First-principles data

InAlPAs (Pmm2), -0.75% uniaxial strain along [001] by PET-MAD-S 1.6 (machine-learned potential) → lowest optical-branch frequency at the BZ center (negative for an imaginary mode) 51.35 cm⁻¹
GaInZrY (F-43m, no. 216) by MACE-MPA-0 (machine-learned potential) → lowest optical-branch frequency at the BZ center (negative for an imaginary mode) 109.9 cm⁻¹
WNbS2Se2 (P-6m2) by GFN1-xTB (tight binding) → lowest optical-branch frequency at the BZ center (negative for an imaginary mode) 15.45 cm⁻¹
Pt₆HfSi₄ (P-6m2, no. 187) by PET-OMat-S (machine-learned potential) → lowest optical-branch frequency at the BZ center (negative for an imaginary mode) 36.01 cm⁻¹
CaCu5-type Pt₅Sr by r2SCAN → lowest optical-branch frequency at the BZ center (negative for an imaginary mode) 63.54 cm⁻¹, ρph(300 K) in the ab plane 19.69 μΩ-cm, phonon-limited resistivity along the c axis at 300 K 13.63 μΩ-cm, total EPC strength λ 0.319, electron mean free path λ (300 K) 8.165 nm
HfSc₂O₂ (Immm, no. 71), at the lattice parameters of Sc₂HfN₂ by r2SCAN → lowest optical-branch frequency at the BZ center (negative for an imaginary mode) 122.9 cm⁻¹
Zn₂PdBaGe (Imm2, no. 44), pressure: 2 GPa by PBEsol → lowest optical-branch frequency at the BZ center (negative for an imaginary mode) -38.47 cm⁻¹
MgHgS2 (C2/m) by PBEsol → lowest optical-branch frequency at the BZ center (negative for an imaginary mode) 26.53 cm⁻¹, average high-frequency dielectric constant 6.768, average κL at 300 K 3.360 W/m-K, Tr(κL)/3 at 300 K with zero isotopic mass variance 3.383 W/m-K, static refractive index n(0) averaged over directions 2.602
InHf₃ (Pm-3n, no. 223), pressure: 6 GPa by MACE-MPA-0 (machine-learned potential) → lowest optical-branch frequency at the BZ center (negative for an imaginary mode) 76.96 cm⁻¹
Cu₃TlS₂ (C2/m, no. 12) by PBEsol → lowest optical-branch frequency at the BZ center (negative for an imaginary mode) 14.49 cm⁻¹
Al₃NiMn₂ (P4/mmm, no. 123) by r2SCAN (remark: doubtful) → lowest optical-branch frequency at the BZ center (negative for an imaginary mode) 141.5 cm⁻¹
Os₂YP₂ (I4/mmm, no. 139) by PET-OMat-S (machine-learned potential) → lowest optical-branch frequency at the BZ center (negative for an imaginary mode) 69.73 cm⁻¹
Zn₄Hg₂S₃Se₃ (P3m1, no. 156), under uniaxial strain of +2% in the [0001] direction, other dimensions fixed by PBEsol → lowest optical-branch frequency at the BZ center (negative for an imaginary mode) 22.99 cm⁻¹
GaCo₂Ge (Fm-3m, no. 225) by PET-OMat-S (machine-learned potential) → lowest optical-branch frequency at the BZ center (negative for an imaginary mode) 168.1 cm⁻¹
Ni₂HfSi₃ (P-4m2, no. 115) by HSE06 → lowest optical-branch frequency at the BZ center (negative for an imaginary mode) 114.5 cm⁻¹
Pt₅Rh (C2/m, no. 12), +3.6% [100] uniaxial strain by r2SCAN → lowest optical-branch frequency at the BZ center (negative for an imaginary mode) 79.92 cm⁻¹
PtRhMnSc (F-43m, no. 216) by MACE-MPA-0 (machine-learned potential) → lowest optical-branch frequency at the BZ center (negative for an imaginary mode) 124.2 cm⁻¹
ordered In₀.₅Al₀.₅Zn (P4/mmm, no. 123) by PBEsol → lowest optical-branch frequency at the BZ center (negative for an imaginary mode) 23.59 cm⁻¹
SnAg₄Pt (C2/m, no. 12) by PBEsol → lowest optical-branch frequency at the BZ center (negative for an imaginary mode) 62.66 cm⁻¹
CoCeGe₃ (I4mm, no. 107), +1% [100] uniaxial strain by PBEsol → lowest optical-branch frequency at the BZ center (negative for an imaginary mode) 107.6 cm⁻¹
AgLi₅ (P-62m, no. 189) by HSE06 → lowest optical-branch frequency at the BZ center (negative for an imaginary mode) 111.5 cm⁻¹
ordered Sn₀.₅Ge₀.₅ (P-6m2, no. 187) by GFN1-xTB (tight binding) → lowest optical-branch frequency at the BZ center (negative for an imaginary mode) 28.64 cm⁻¹
LiZrSe2 (P-3m1), +0.75% uniaxial strain along [0001] by MACE-MPA-0 (machine-learned potential) → lowest optical-branch frequency at the BZ center (negative for an imaginary mode) 127.1 cm⁻¹
Al₂GaBP₄ (R3m, no. 160) by GFN1-xTB (tight binding) → lowest optical-branch frequency at the BZ center (negative for an imaginary mode) 65.50 cm⁻¹
ordered InAs₀.₈Sb₀.₂ (R3m, no. 160), pressure: 1 GPa by r2SCAN → lowest optical-branch frequency at the BZ center (negative for an imaginary mode) 28.07 cm⁻¹
Zr2VMo2 (R-3m), on the lattice of Ti2VMo2 by HISS → lowest optical-branch frequency at the BZ center (negative for an imaginary mode) 174.3 cm⁻¹
CsInO2 (R-3m) by PBEsol → lowest optical-branch frequency at the BZ center (negative for an imaginary mode) 57.06 cm⁻¹, average high-frequency dielectric constant 4.672, static refractive index n(0) averaged over directions 2.162, linear birefringence (e-ray index minus o-ray index) -0.092
In₂Pt₂CdMg (P-4m2, no. 115), under biaxial strain of +2% in the (001) plane by PET-OMAD-S (machine-learned potential) → lowest optical-branch frequency at the BZ center (negative for an imaginary mode) 64.89 cm⁻¹
CaSc2O4 (P21/m) by rigid-ion Morse (force field) → lowest optical-branch frequency at the BZ center (negative for an imaginary mode) 101.1 cm⁻¹
Zn₂Be₃SeTe₄ (R3m, no. 160) by PBEsol → lowest optical-branch frequency at the BZ center (negative for an imaginary mode) 37.19 cm⁻¹
NbPtGa (F-43m) by LDA → lowest optical-branch frequency at the BZ center (negative for an imaginary mode) 196.8 cm⁻¹
Ga₁₂Ru₃Fe (Amm2, no. 38), (001) in-plane biaxial strain of +3.6%, no out-of-plane cell relaxation by PBEsol → lowest optical-branch frequency at the BZ center (negative for an imaginary mode) 59.25 cm⁻¹